{"compound": "dissociation of adsorbed CH3CH(CH3)OH into adsorbed CH3C(CH3)OH and H on Ru(0001) with 1.3 preadsorbed ethylbenzene molecules per nm²", "system": "1.59 nm² cell, PhEt: ethylbenzene", "method": "harmonic transition-state theory on r²SCAN+rVV10//rev-vdW-DF2", "remark": "the same calculation in rev-vdW-DF2 missed its lab check on clean surfaces' barriers; may be too fast, as any rise to the separated fragments isn't counted", "log10 of the forward rate constant in s⁻¹ (200 °C)": 6.2, "log10 of the forward rate constant in s⁻¹ (300 °C)": 7.3, "log10 of the forward rate constant in s⁻¹ (400 °C)": 8.0}
{"compound": "the reaction CH2CCH* + O* → CHCCH* + OH* on Rh(100)", "method": "harmonic transition-state theory on RPBE//rev-vdW-DF2", "log10 of the forward rate constant in s⁻¹ (200 °C, per site at unit coverages)": 2.7, "log10 of the forward rate constant in s⁻¹ (300 °C, per site at unit coverages)": 4.4, "log10 of the forward rate constant in s⁻¹ (400 °C, per site at unit coverages)": 5.7, "log10 of the backward rate constant in s⁻¹ (300 °C, per site at unit coverages)": 5.5}
{"compound": "CH3CH(CH3)OH* dissociation to CH3C(CH3)OH* + H* on CO/Mo(110) with 10.7 CO species/nm²", "system": "1.12 nm² cell", "method": "harmonic transition-state theory on RPBE//rev-vdW-DF2", "remark": "the barrier may be too high, as the path starts above the reactants' lowest state; the layer rearranges into a higher form than its reference, and a lower one may exist; the barrier may be too low, as DFT didn't follow the whole path; may be too fast, as any rise to the separated fragments isn't counted; the reactant is unbound in this method, so this means little", "log10 of the forward rate constant in s⁻¹ (200 °C)": -19.1, "log10 of the forward rate constant in s⁻¹ (300 °C)": -13.9, "log10 of the forward rate constant in s⁻¹ (400 °C)": -10.3}
{"compound": "elementary step Ir(acac)(CO)2* → Ir(CO)2* + acac* on Ir(211) predosed with Al to 4.4 per nm²", "system": "1.82 nm² cell, acac: acetylacetonate", "method": "harmonic transition-state theory on rev-vdW-DF2", "remark": "this method missed its lab check on clean surfaces' barriers; an adsorbed state may be short-lived; no saddle, as the path falls straight to the products; may be too fast, as any rise to the separated fragments isn't counted", "log10 of the forward rate constant in s⁻¹ (200 °C)": 10.9, "log10 of the forward rate constant in s⁻¹ (300 °C)": 11.0, "log10 of the forward rate constant in s⁻¹ (400 °C)": 11.0}